Simulation summary

crystal & system & theory & remark & result \\
\hline
OH-terminated amorphous Al2O3 (7.2 OH nm⁻²) & Si2H6 adsorbed, simulation cell cross-section 1.11 nm² & transition-state theory on HSE06-D3(BJ)//r2SCAN+rVV10 & not checked against measurements; includes a surface proton's move; one patch of a glass that a learned potential made; the slab has a lower form & Arrhenius activation energy of molecular desorption (250 °C) 0.64 eV; log10 of the rate constant of molecular desorption in s⁻¹ (150 °C) 8.3; log10 of the rate constant of molecular desorption in s⁻¹ (250 °C) 9.8; log10 of the rate constant of molecular desorption in s⁻¹ (350 °C) 10.8; log10 of the rate constant of molecular desorption in s⁻¹ (450 °C) 11.4 \\
OH-terminated amorphous SiO2 (4.1 OH nm⁻²) & tetrakis(dimethylamido)hafnium adsorbed on a full inhibitor layer of trimethoxy(phenyl)silane (bound by SiPh(OMe)3 + H* → SiC8H11O2* + CH4O; 2.1 per nm²), simulation cell cross-section 1.45 nm² & transition-state theory on r2SCAN+rVV10 & not checked against measurements; one patch of a glass that a learned potential made; the slab has a lower form; with estimated vibrations & Arrhenius activation energy of molecular desorption (250 °C) 0.75 eV; log10 of the prefactor of molecular desorption in s⁻¹ (250 °C) 19.1; log10 of the rate constant of molecular desorption in s⁻¹ (150 °C) 10.1; log10 of the rate constant of molecular desorption in s⁻¹ (250 °C) 11.8; log10 of the rate constant of molecular desorption in s⁻¹ (350 °C) 13.0 \\
bare W(110) & 1,2-ethanedithiol adsorbed, 1.13 nm² cell & transition-state theory on rev-vdW-DF2//r2SCAN+rVV10 & this method missed its lab check on desorption & Arrhenius activation energy of molecular desorption (250 °C) 2.64 eV; log10 of the rate constant of molecular desorption in s⁻¹ (150 °C) -12.0; log10 of the rate constant of molecular desorption in s⁻¹ (250 °C) -6.0; log10 of the rate constant of molecular desorption in s⁻¹ (350 °C) -1.9; log10 of the rate constant of molecular desorption in s⁻¹ (450 °C) 1.0 \\
amorphous WO3, OH coverage 4.1 nm⁻² (native WOx model) & bis(2,4-dimethylpentadienyl)ruthenium adsorbed, simulation cell cross-section 1.46 nm² & transition-state theory on HSE06-D3(BJ)//r2SCAN+rVV10 & not checked against measurements; one patch of a glass that a learned potential made & Arrhenius activation energy of molecular desorption (250 °C) 1.10 eV; log10 of the rate constant of molecular desorption in s⁻¹ (150 °C) 4.8; log10 of the rate constant of molecular desorption in s⁻¹ (250 °C) 7.3; log10 of the rate constant of molecular desorption in s⁻¹ (350 °C) 9.0; log10 of the rate constant of molecular desorption in s⁻¹ (450 °C) 10.2 \\
clean (0001) facet of Ru & HfI4 adsorbed, simulation cell cross-section 1.01 nm² & transition-state theory on r2SCAN+rVV10 & - & Arrhenius activation energy of molecular desorption (250 °C) 5.56 eV; log10 of the prefactor of molecular desorption in s⁻¹ (250 °C) 17.5; log10 of the rate constant of molecular desorption in s⁻¹ (150 °C) -48.7; log10 of the rate constant of molecular desorption in s⁻¹ (250 °C) -36.0; log10 of the rate constant of molecular desorption in s⁻¹ (350 °C) -27.4; log10 of the rate constant of molecular desorption in s⁻¹ (450 °C) -21.2 \\
clean (100)-oriented TiN surface & MoCl5 adsorbed on a full inhibitor layer of thiophene (bound by thiophene → C4H3S* + ½ H2; 3.9 per nm²), less one molecule per cell,, simulation cell cross-section 1.78 nm² & transition-state theory on optB88-vdW//r2SCAN+rVV10 & not checked against measurements; its electronic state is in doubt; with estimated vibrations & Arrhenius activation energy of molecular desorption (400 °C) 3.49 eV; log10 of the rate constant of molecular desorption in s⁻¹ (250 °C) -14.4; log10 of the rate constant of molecular desorption in s⁻¹ (400 °C) -6.9; log10 of the rate constant of molecular desorption in s⁻¹ (550 °C) -2.1 \\
OH-terminated amorphous TiO2 (4.1 OH nm⁻²) & (2,4-dimethylpentadienyl)(ethylcyclopentadienyl)ruthenium adsorbed, simulation cell cross-section 1.46 nm² & transition-state theory on r2SCAN+rVV10 & not checked against measurements; one patch of a glass that a learned potential made & Arrhenius activation energy of molecular desorption (250 °C) 1.29 eV; log10 of the prefactor of molecular desorption in s⁻¹ (250 °C) 17.9; log10 of the rate constant of molecular desorption in s⁻¹ (150 °C) 2.5; log10 of the rate constant of molecular desorption in s⁻¹ (250 °C) 5.5; log10 of the rate constant of molecular desorption in s⁻¹ (350 °C) 7.5; log10 of the rate constant of molecular desorption in s⁻¹ (450 °C) 8.9 \\
clean (111) facet of Cu & bis(diethylamino)silane adsorbed, simulation cell cross-section 1.48 nm² & transition-state theory on r2SCAN+rVV10 & - & Arrhenius activation energy of molecular desorption (250 °C) 1.77 eV; log10 of the prefactor of molecular desorption in s⁻¹ (250 °C) 20.0; log10 of the rate constant of molecular desorption in s⁻¹ (150 °C) -1.1; log10 of the rate constant of molecular desorption in s⁻¹ (250 °C) 3.0; log10 of the rate constant of molecular desorption in s⁻¹ (350 °C) 5.7; log10 of the rate constant of molecular desorption in s⁻¹ (450 °C) 7.6 \\